B2GP-PLYP-D3(BJ)//ωB97X-D3(BJ) gives gaseous Ru(OAc)2⁺ (quartet, cation of: bis(acetato)ruthenium) a doublet-state electronic energy with respect to the quartet state of 0.35 eV.

PBE0-D3(BJ)//ωB97X-D3(BJ) predicts that gaseous MoCp(NH2)⁺ (quartet, cation of: amido(cyclopentadienyl)molybdenum) (remark: the doublet is spin-contaminated, so the true gap may differ much) has a doublet-state electronic energy with respect to the quartet state of 0.48 eV.

PBE0-D3(BJ)//ωB97X-D3(BJ) gives gaseous MoO⁻ (quartet, anion of: molybdenum monoxide) (remark: the doublet is spin-contaminated, so the true gap may differ much; a ground state's spin is unsure) a doublet-state electronic energy with respect to the quartet state of 0.23 eV.

ωB97M-V//ωB97X-D3(BJ) predicts that gaseous RuOCl (name: chlorooxoruthenium) (remark: a ground state's spin is unsure) has a doublet-state electronic energy with respect to the quartet state of -0.06 eV.

ωB97M-V//ωB97X-D3(BJ) predicts that gaseous PdO⁺ (quartet, cation of: palladium monoxide) (remark: the doublet is spin-contaminated, so the true gap may differ much) has a doublet-state electronic energy with respect to the quartet state of 0.46 eV.

ωB97M-V//ωB97X-D3(BJ) predicts that gaseous NbI2 (name: niobium diiodide) (remark: the doublet is spin-contaminated, so the true gap may differ much) has a doublet-state electronic energy with respect to the quartet state of 0.50 eV.

PBE0-D3(BJ)//ωB97X-D3(BJ) gives gaseous MoCpF⁺ (quartet, cation of: (cyclopentadienyl)fluoromolybdenum) (remark: the doublet is spin-contaminated, so the true gap may differ much) a doublet-state electronic energy with respect to the quartet state of 0.35 eV.

r²SCAN-D4//ωB97X-D3(BJ) predicts that gaseous NiO(OH) (name: hydroxooxonickel) (remark: the doublet is spin-contaminated, so the true gap may differ much) has a doublet-state electronic energy with respect to the quartet state of 0.39 eV.

r²SCAN-D4//ωB97X-D3(BJ) predicts that gaseous RuMeF3⁻ (quartet, anion of: trifluoro(methyl)ruthenium) has a doublet-state electronic energy with respect to the quartet state of 0.75 eV.

PBE0-D3(BJ)//ωB97X-D3(BJ) gives gaseous RhF6 (name: rhodium hexafluoride) (remark: the doublet is spin-contaminated, so the true gap may differ much) a doublet-state electronic energy with respect to the quartet state of 0.46 eV.

PBE0-D3(BJ)//ωB97X-D3(BJ) gives gaseous Re(OH)3⁻ (quartet, anion of: trihydroxorhenium) a doublet-state electronic energy with respect to the quartet state of 0.11 eV.

r²SCAN-D4//ωB97X-D3(BJ) gives gaseous IrF6 (name: iridium hexafluoride) (remark: the doublet is spin-contaminated, so the true gap may differ much) a doublet-state electronic energy with respect to the quartet state of 0.46 eV.